[hybrid DFT (HSE06)] 4H-carborundum [P63mc, hexagonal], interstitial silicon (Si_i), net spin 0 μB at charge +4 and 1 μB at charge +3, in a metastable form at charge +4 (remark: one charge is never the lowest (negative U); an unsure charge correction; such values missed their lab check): PL FWHM (0 K, electron capture, initial charge +4) = 0.37 eV
[DD-r²SCAN] monoclinic hafnium dioxide, substitutional carbon on the oxygen site (C_O), on the O site with 4 Hf neighbours at a mean 2.20 Å, net spin 1 μB at charge -1 and 0 μB at charge -2 (remark: one charge is never the lowest (negative U); the host also self-traps holes; such values missed their lab check): emission FWHM at 0 K for hole capture in charge state -2 = 0.50 eV
[hybrid DFT (HSE06)] germanium-I, antimony-vacancy complex (Sb_Ge–V_Ge), net spin 1 μB at charge 0 and 2 μB at charge -1 (remark: the spin is unsure; depends on the cell's size; such values missed their lab check): PL FWHM (0 K, electron capture, initial charge 0) = 0.06 eV
[DD-r²SCAN] monoclinic ZrO2 [P21/c], interstitial H, net spin 1 μB at charge 0 and 0 μB at charge -1, in a metastable form at charge 0 (remark: one charge is never the lowest (negative U); the host also self-traps holes; such values missed their lab check): emission FWHM at 0 K for hole capture in charge state -1 = 0.60 eV
[hybrid DFT (HSE06)] wurtzite aluminium nitride, substitutional mercury on the aluminum site (Hg_Al), net spin 1 μB at charge 0 and 0 μB at charge -1 (remark: such values missed their lab check): PL FWHM (0 K, electron capture, initial charge 0) = 0.43 eV, emission FWHM at 0 K for hole capture in charge state -1 = 0.41 eV
[DD-r²SCAN] alpha-quartz silicon(IV) oxide [P3221, trigonal], oxygen–silicon divacancy (V_O–V_Si), net spin 0 μB at charge +2 and 1 μB at charge +1, in a metastable form at charge +1 (remark: one charge is never the lowest (negative U); such values missed their lab check): PL FWHM (0 K, electron capture, initial charge +2) = 0.77 eV, emission FWHM at 0 K for hole capture in charge state +1 = 0.75 eV
[hybrid DFT (HSE06)] β-trisilicon tetranitride, substitutional antimony on the silicon site (Sb_Si), net spin 1 μB at charge 0 and 0 μB at charge -1, in a metastable form at charge 0 (remark: it has rearranged away from the named sites; one charge is never the lowest (negative U); such values missed their lab check): PL FWHM (0 K, electron capture, initial charge 0) = 0.67 eV, emission FWHM at 0 K for hole capture in charge state -1 = 0.62 eV
[hybrid DFT (HSE06)] monoclinic gallia, substitutional tellurium on the oxygen site (Te_O), on the O site with 3 Ga neighbours at a mean 1.91 Å, net spin 0 μB at charge +2 and 1 μB at charge +1 (remark: a lower electronic state was found; one charge is never the lowest (negative U); one vibration describes it poorly; the host also self-traps holes; such values missed their lab check): emission FWHM at 0 K for hole capture in charge state +1 = 0.41 eV